DFT results

SCAN+rVV10 predicts that a (10-11)-oriented slab of magnesium tin phosphide (MgSnP) (about 8 Å thick (on the ordered crystal's own axes), with Ge for the outermost Sn) has a vacuum work function of 4.3 eV. HSE06+D3(BJ) gives Hf₃SnSSe₇ (P3m1, No. 156) a theoretical maximum bandgap in the neighbourhood of the Fermi energy of 1.121 eV and a theoretical E_gap (HOMO-LUMO) of 1.121 eV.